Formula; Symmetry; System; Theory; Remark; Principal ¹¹B hyperfine coupling constant of smallest magnitude [MHz]; Middle ¹¹B hyperfine tensor eigenvalue (ordered by magnitude) [MHz]; Boron-11 HFC principal value (largest in magnitude) [MHz]; Core contribution to A_iso(¹¹B) [MHz]
BN; F-43m; O on N's site next to interstitial H, charge +1, spin 1/2, about C3v symmetry, nucleus: B with 4 N at 1.54 to 1.57 Å, 3.32 Å from the atom with the most spin, mean of 3 alike; hybrid DFT (HSE06); "this charge is never the stable one; in a test radical the isotropic part was over 25% off the all-electron value"; 12.3; 13.1; 18.4; -1.02